Simulation summary

LDA run on MgB2F8 (C2/m), sheet, 1 layer finished: electron affinity = 2.30 eV
MACE-MPA-0 (machine-learned potential) run on RuCoGaSi (F-43m), neutral Ga-on-Co antisite, 32-atom cell, from the pure elements finished: formation energy = 2.52 eV
PBEsol run on AlGa2InO6 (R-3), (11-20) surface, 10.3 Å thick finished: surface energy = 1.29 J/m²
r2SCAN run on LuLiRb2Cl6 (Fm-3m), neutral Lu monovacancy (VLu), 40-atom simulation cell finished: net spin moment of the cell = 1 μB, largest spin moment on one atom = 0.209 μB
rVV10 run on CaMnIrGe2 (I-4m2) finished: net magnetic moment = 0.52 μB per atom
SG4 run on GaZnMg6 (Fmmm), substitutional Au on the Mg site (AuMg) (next to 2 Ga, 8 Mg and 2 Zn), 1 of 24 replaced (remark: doubtful: it includes the strain energy of another functional's geometry) finished: substitution energy = -0.85 eV
PBEsol run on Mo5Al3 (C2/c) finished: density of states within about 0.4 eV of the Fermi level = 0.601 states/eV per atom
PBEsol run on Li2CaI4 (C2/m) finished: hole mass (harmonic mean over directions) = 0.743 m_e, shear modulus (Hill average) = 5.17 GPa, Young's modulus (Hill average) = 13.60 GPa, Poisson's ratio (Hill average) = 0.316, longitudinal speed of sound in a polycrystal = 2.254 km/s
LDA run on Y3GeTe2 (P-3m1) finished: density of states within about 0.2 eV of the Fermi level = 0.339 states/eV per atom
AM05 run on In7AlP8 (Fmm2), neutral P-on-In antisite (site 1 of 3), 32-atom cell, from the pure elements (remark: doubtful: it includes the strain energy of another functional's geometry) finished: formation energy = 2.16 eV
HSE06 run on alpha-cristobalite germanium dioxide (P41212), (1 0 0) surface, 12.5 Å thick finished: electron affinity = 4.19 eV
SG4 run on InNb4B2P (P-6m2), (11-20) surface, 4.9 Å thick finished: work function = 3.97 eV